First-principles data

formula; space group; system; functional; result; lab value
Ga5AlN5As; P3m1, trigonal; -; r²SCAN; lowest q = 0 optical phonon frequency ν_opt (minus sign if imaginary) 56.28 cm^-1; -
CdIn2SnO6; R3; +3% uniaxial strain along [1-100]; GGA-PBEsol; lowest q = 0 optical phonon frequency ν_opt (minus sign if imaginary) 98.64 cm^-1; -
Hf5CN4; I4/m; at 6 GPa; PET-MAD-S 1.6 (machine-learned potential); lowest q = 0 optical phonon frequency ν_opt (minus sign if imaginary) 126.1 cm^-1; -
SrGa2O4; Pnma; on the lattice of SrAl2O4; GGA-PBEsol; lowest q = 0 optical phonon frequency ν_opt (minus sign if imaginary) 101.3 cm^-1; -
PtAg2Cu; Cmmm, orthorhombic; -; HISS; lowest q = 0 optical phonon frequency ν_opt (minus sign if imaginary) 57.53 cm^-1; -
InGa2P2As; I-4m2, tetragonal; at 2 GPa; GGA-PBEsol; "lowest q = 0 optical phonon frequency ν_opt (minus sign if imaginary) 67.43 cm^-1; directionally averaged lattice thermal conductivity κL at 300 K 33.22 W m⁻¹ K⁻¹; κL (⊥ c, 300 K) 35.77 W m⁻¹ K⁻¹; isotopically pure lattice thermal conductivity κ_pure at 300 K, averaged over x, y and z 33.72 W m⁻¹ K⁻¹"; -
Mg2V2O7; P-1; -; GGA-PBEsol; "lowest q = 0 optical phonon frequency ν_opt (minus sign if imaginary) 66.68 cm^-1; mean high-frequency relative permittivity 4.048; long-wavelength index of refraction (isotropic average) 2.012"; -
SiO2; I-42d, tetragonal; uniaxial [110] strain of +1%; GGA-PBEsol; "lowest q = 0 optical phonon frequency ν_opt (minus sign if imaginary) 124.6 cm^-1; mean high-frequency relative permittivity 2.226; long-wavelength index of refraction (isotropic average) 1.492"; unstrained SiO2 (amorphous): electronic permittivity 2.13, refractive index 1.458 (visible)